Simulation summary

Formula  System  Theory  Remark  Average inclination of the tails to the substrate normal [°]
clean copper (100) surface  ordered monolayer of the carboxylic acid C5H10O2 (R-COOH → RCOO* + ½ H2, R = butyl), grafting density 4.51 molecules/nm², 2 per simulation cell  rev-vdW-DF2  this kind of calculation missed its lab check; such tilts were far too large  46